VSnS2Se2 (No. 6) | PBE+D3(BJ) | formation energy -0.54 eV per atom
RuFe2Ni(110) slab (No. 123), 6.3 Å film | DFT-PBE | density of states N(E) averaged over approximately E_F ± 0.2 eV 1.533 states/eV per atom | spin polarization near the Fermi level -9.66 % | maximum spin magnetic moment on a single atom 2.987 μ_B
Mo6IrAu (No. 200), Li atom occupying an Au lattice site (LiAu), 1 in 4 | DFT-PBE (remark: doubtful: the average over energy may be far from the value at the Fermi level itself, and can even change the other way) | density of states N(E) averaged over approximately E_F ± 0.4 eV 1.016 states/eV per atom
ZrTi3O8 (No. 6), neutral O vacancy (VO) (site 8 of 8), 24-atom cell | DFT-PBEsol | average outward relaxation of the first-neighbor shell around the defect -0.041 Å | largest displacement magnitude among host-lattice atoms 0.356 Å
Ga2Se2Te (No. 166) | optB88-vdW (remark: doubtful: it includes the strain energy of another functional's geometry) | formation energy -0.35 eV per atom
AgCu(001) slab (No. 12), 12.9 Å film | vdW-DF-C09 | calculated band gap 0.00 eV
VNiF (R3m), (11-20) surface, 6.6 Å film | DFT-PBE | average nearest-neighbor distance 2.130 Å | slab thickness between the outermost nuclei 5.812 Å | smallest interatomic separation 1.992 Å
Mn2Co21B6 (No. 225) | DFT-PBEsol | a-axis length 10.28 Å
AlIn2As3 (No. 36) | DFT (LDA) (remark: doubtful: it includes the strain energy of another functional's geometry) | formation energy -0.29 eV per atom
CoCuAl2 (P4/mmm), (110) surface, 6.1 Å film | DFT-PBE | density of states N(E) averaged over approximately E_F ± 0.2 eV 0.558 states/eV per atom | spin polarization near the Fermi level -13.84 %
FeNiB2 (Pmn21) | DFT-PBE (remark: doubtful: it includes the strain energy of another functional's geometry) | formation energy -0.32 eV per atom
HfSSe (No. 156), free-standing 2D crystal, 5 layers | HSE06@PBE | calculated band gap 1.38 eV
Sb2SSeTe (No. 11), free-standing 2D crystal, 1 layer | PBEsol+D3(BJ) | E_vac − E_VBM 5.14 eV
NaLiTaNbO6 (No. 146) | PW91 | calculated band gap 4.08 eV
ZrW2 (Fd-3m), Sc substituting for Zr, 12.5% Sc | DFT-r2SCAN | a-axis length 7.633 Å | mean dopant–neighbour distance over the 16 closest atoms 3.198 Å | volume change per atom -0.107 %
TiSn2SiO8 (No. 156) | DFT-PBEsol | harmonic mean of the directional hole effective masses 3.067 m₀